Formula; Symmetry; System; Functional; Remark; Result
ordered AlSb0.5P0.5; P-4m2; on the lattice of Al2SbAs; DFT (PBE); -; "mean nearest-neighbour distance 2.547 Å; average of the 4 shortest interatomic distances from the P site 2.500 Å"
In2GaNAs2; Imm2; +2.4% biaxial strain in the (010) plane, other dimensions held; DFT (PBE); -; "mean nearest-neighbour distance 2.322 Å; min. In–1NN distance 2.216 Å; longest In–neighbour distance in the first coordination sphere 2.216 Å"
Li2S; Fm-3m; on the lattice of Li2Se; DFT (PBE); -; "mean nearest-neighbour distance 2.602 Å; average of the 8 shortest interatomic distances from the S site 2.602 Å"
AgAu2; Cmcm; +1% biaxial strain in the (001) plane, other dimensions held; DFT (PBE); -; "mean nearest-neighbour distance 2.939 Å; min. Ag–1NN distance 2.945 Å; longest Ag–neighbour distance in the first coordination sphere 2.960 Å"
Ge2As2Te5; P-3m1; -3% biaxial strain in the (0001) plane, other dimensions held; rev-vdW-DF2; -; "mean nearest-neighbour distance 2.869 Å; min. As–1NN distance 2.823 Å; longest As–neighbour distance in the first coordination sphere 2.980 Å"
MnCu7Sb4; Amm2; +2% uniaxial strain along [001], other dimensions held; DFT (PBE); -; "mean nearest-neighbour distance 2.659 Å; min. Mn–1NN distance 2.619 Å; longest Mn–neighbour distance in the first coordination sphere 2.879 Å"
Mg2NF; R3m; on the lattice of Co2NF; DFT (PBEsol); -; "mean nearest-neighbour distance 1.876 Å; Mg-site bond distance averaged over the first neighbor shell 1.849 Å"
Sn3Se5S; -; sheet, +1% biaxial strain in its plane; DFT (PBE); -; "mean nearest-neighbour distance 2.693 Å; distance between the outermost atomic planes 3.179 Å; min. Se–1NN distance 2.735 Å; longest Se–neighbour distance in the first coordination sphere 2.757 Å"
ordered ScAl0.5Ga0.5O3; Cm; on the lattice of In2AlGaO6; DFT (PBEsol); -; "mean nearest-neighbour distance 1.952 Å; Sc-site bond distance averaged over the first neighbor shell 2.090 Å"
ordered Ba0.5Sr0.5O; R-3m; +2.25% shear strain between [0001] and [11-20]; DFT (LDA); -; "mean nearest-neighbour distance 2.587 Å; min. O–1NN distance 2.557 Å; longest O–neighbour distance in the first coordination sphere 2.729 Å"
BeCd3S3Se; R3m; on the lattice of BeZn3S3Se; DFT (PBEsol); -; "mean nearest-neighbour distance 2.228 Å; average of the 4 shortest interatomic distances from the Cd site 2.377 Å"
ZrPt3Se8; P2/m; +1.6% biaxial strain in the (001) plane, other dimensions held; PBE+D3(BJ); -; "mean nearest-neighbour distance 2.562 Å; min. Zr–1NN distance 2.702 Å; longest Zr–neighbour distance in the first coordination sphere 2.710 Å"
AgPt; P-6m2; on the lattice of AgAl; DFT (PBEsol); -; "mean nearest-neighbour distance 2.766 Å; average of the 12 shortest interatomic distances from the Pt site 2.842 Å"
AuYTe2; P3m1; on the lattice of AuBiTe2; DFT (PBEsol); -; "mean nearest-neighbour distance 2.865 Å; average of the 4 shortest interatomic distances from the Y site 2.907 Å"
W2MoO9; Cmmm; +1.5% shear strain between [001] and [010]; DFT (PBEsol); -; "mean nearest-neighbour distance 1.901 Å; min. O–1NN distance 1.897 Å; longest O–neighbour distance in the first coordination sphere 1.908 Å"
CdNi3O4; C2/m; +0.75% shear strain between [100] and [001]; DFT (PBEsol); -; "mean nearest-neighbour distance 2.080 Å; min. Ni–1NN distance 2.016 Å; longest Ni–neighbour distance in the first coordination sphere 2.160 Å"
Cu2Sb; P4/nmm; +1.5% biaxial strain in the (001) plane, other dimensions held; DFT (PBE); -; "mean nearest-neighbour distance 2.635 Å; min. Sb–1NN distance 2.694 Å; longest Sb–neighbour distance in the first coordination sphere 2.903 Å"
eskolaite (Cr2O3); -; -2.25% uniaxial strain along [0001], other dimensions held; DFT (PBEsol); -; "mean nearest-neighbour distance 1.924 Å; min. Cr–1NN distance 1.924 Å; longest Cr–neighbour distance in the first coordination sphere 1.987 Å"
Zr2HfO6; P-3m1; on the lattice of Zr2TiO6; DFT (r2SCAN); -; "mean nearest-neighbour distance 2.147 Å; average of the 8 shortest interatomic distances from the Hf site 2.158 Å"
CdBiO2Cl; P2_1/m; +1% uniaxial strain along [001], other dimensions held; PBE+D3(BJ); -; "mean nearest-neighbour distance 2.265 Å; min. Cl–1NN distance 2.540 Å; longest Cl–neighbour distance in the first coordination sphere 2.540 Å"
SrEu; Cmmm; +4.5% shear strain between [010] and [001]; DFT (PBEsol); -; "mean nearest-neighbour distance 3.877 Å; min. Sr–1NN distance 3.877 Å; longest Sr–neighbour distance in the first coordination sphere 3.884 Å"
Sr3P4; Fdd2; on the lattice of Sr3As4; DFT (PBEsol); -; "mean nearest-neighbour distance 2.615 Å; P-site bond distance averaged over the first neighbor shell 2.277 Å"
hausmannite (Mn3O4); -; +2% biaxial strain in the (100) plane, other dimensions held; DFT (PBEsol); not the ground state; "mean nearest-neighbour distance 1.952 Å; min. O–1NN distance 1.935 Å; longest O–neighbour distance in the first coordination sphere 2.037 Å"
TeSeO6; P6/mmm; on the lattice of WSeO6; DFT (LDA); -; "mean nearest-neighbour distance 1.849 Å; average of the 6 shortest interatomic distances from the Te site 1.893 Å"